With DFT (PBEsol), we obtain for La₂Ru₃CoAl₄ in P4̄m2, No. 115 a bulk modulus of 109 GPa.
With DFT (PBEsol), we obtain for CrWB₈ in Pmn2₁, No. 31 (pressure: 4 GPa) an average volume per atom of 7.8 Å3/atom.